Compound	Space group	Case	Theory	Result
Hg2SeS	P-4m2	1 + 1 superlattice	PBEsol	mean atomic volume 27.2 Å³ per atom
ZnGePSb	Cc	-	MACE-MPA-0 (machine-learned potential)	Debye characteristic temperature from elastic data 263.0 K
VWIr$_4$	P2/m	1/1 SL	r2SCAN+D3(BJ)	formation energy from the elements -0.33 eV per atom
SrAuAs	P6$_3$/mmc	-	AM05	formation energy from the elements -0.91 eV per atom
As2LaO2YZn2	P21/m	2 + 2 superlattice	HSE06	theoretical energy band gap 1.61 eV
SnPbMg$_2$Se$_2$Te$_2$	P3m1	1/1 SL	r2SCAN	formation energy from the elements -0.79 eV per atom
Ir$_2$PtNi	I$\bar{4}$m2	-	r2SCAN+rVV10	formation energy from the elements 0.02 eV per atom
ZnCdC$_2$N$_4$	P$\bar{3}$m1	3/3 SL	PBEsol	average electronic part of the relative permittivity 4.763; strong-absorption onset (α = 10 μm⁻¹) 3.886 eV; optical reflectivity at a wavelength of 589 nm 16.91 %; refractive index at a wavelength of 589 nm 2.397; imaginary refractive index (589 nm) 0.000; refractive index at a wavelength of 193 nm 2.001